1. BaCaTi2O6 (space group #123): PET-MAD-S 1.6 (machine-learned potential) V/N 12.1 Å3/atom
2. TiSeTe, 2D slab: LDA lowest Γ-point phonon frequency excluding acoustic modes (imaginary reported as negative) 72.97 cm-1
3. TiVO4 (space group P21/c): r2SCAN (remark: doubtful: it includes the strain energy of another functional's geometry) enthalpy of formation -2.98 eV/atom
4. BiMnO2S (space group Fmm2): rev-vdW-DF2 magnetization M 0.00 μB/atom
5. Ta6AlGeC4 (space group P-6m2): LAK average DOS within approximately ±0.4 eV of the Fermi level 0.291 states/eV per atom
6. Al7P4As3 (space group #8): PET-OMAD-S (machine-learned potential) (remark: without LO-TO splitting) highest-frequency Γ mode without LO–TO splitting 423 cm-1
7. rock-salt TiC (space group Fm-3m): PET-MAD-S 1.6 (machine-learned potential) (remark: without LO-TO splitting) highest-frequency Γ mode without LO–TO splitting 468 cm-1
8. HfTi2V3N6 (space group #12), +2% uniaxial strain along [001]: PET-OMAD-S (machine-learned potential) energy difference ΔE with respect to the unstrained lattice 4.972 meV per atom, tension-positive uniaxial stress 8.146 GPa
9. In2B2AsSb3 (space group #25): PET-OMat-S (machine-learned potential) (remark: doubtful: it relaxed to a cell whose proportions differ from the given one's by over 8%) bulk elastic modulus 52 GPa
10. Co2PdPtCu4 (space group #99), +1.5% biaxial strain in the (001) plane, other dimensions held: MACE-MPA-0 (machine-learned potential) energy difference ΔE with respect to the unstrained lattice 5.777 meV per atom, average in-plane normal stress (+ tensile, − compressive) 4.653 GPa
11. CoFe (space group #221), at 6 GPa: revPBE magnetization M 2.28 μB/atom [measured: CoFe (ordered CsCl type, Pm-3m) at ambient pressure: saturation moment per atom = 2.5 μB (298 K, atomically ordered, approximate value)]
12. Li2IrOsO6 (space group #148): revTPSS average DOS within approximately ±0.2 eV of the Fermi level 0.433 states/eV per atom